Task: estimate the PET-MAD-S 1.6 (machine-learned potential) result for Au1 Nb5 (No. 12) (remark: without LO-TO splitting).
Answer: maximum zone-center phonon frequency (no LO-TO splitting) 213 cm⁻¹

Q: What does MACE-MPA-0 (machine-learned potential) give for Al1 Ba4 Zn2 (No. 166) (remark: without LO-TO splitting)?
A: The maximum zone-center phonon frequency (no LO-TO splitting) is 151 cm⁻¹.

Q: What does GGA-PBEsol give for Ca2 In1 Pt2 (No. 71) (remark: without LO-TO splitting)?
A: The maximum zone-center phonon frequency (no LO-TO splitting) is 212 cm⁻¹.

Q: What does PET-OMAD-S+D3(BJ) (machine-learned potential) give for C₃H₉ISn (No. 11) (at 1.5 GPa) (remark: without LO-TO splitting)?
A: The maximum zone-center phonon frequency (no LO-TO splitting) is 3099 cm⁻¹.